r²SCAN gives Ti3TaNi2 (space group Fmm2) an e-ph coupling constant of 0.734 and an electronic mean free path at T = 300 K of 1.708 nm.

r²SCAN predicts that LaCeNi2O6 (space group R32) has an atomic volume of 11.1 Å^3/atom.